Computed values

At the rev-vdW-DF2 level, the reaction Ni(acac)2* + H* → Ni(acac)* + Hacac* on Al-terminated Ni2Al3(10-11) (Hacac: acetylacetone (enol), acac: acetylacetonate) (remark: this method puts whole depositions too far uphill) shows a reaction energy at infinite separation of the adsorbed species of -0.67 eV.
According to rev-vdW-DF2, CH3CH2CH2CH2* → CH3CH2CH2CH* + H* on Al/Cu-terminated η2-CuAl(001) (axes b < c < a) (remark: not checked against measurements) has a reaction energy at infinite separation of the adsorbed species of 0.53 eV.